Computed values

Q: What does optB88-vdW//rev-vdW-DF2 give for CH$_{3}$CHCH$_{2}$* dissociation to CH$_{3}$CHCH* + H* at the (111) surface of copper (remark: not checked against measurements)?
A: The reaction energy (each species adsorbed separately) is 0.67 eV.